{"compound": "SrSnS2", "space_group": "P21/m", "system": "(010) surface, 10.4 Å film", "method": "optB86b-vdW", "electron affinity [eV]": 3.38}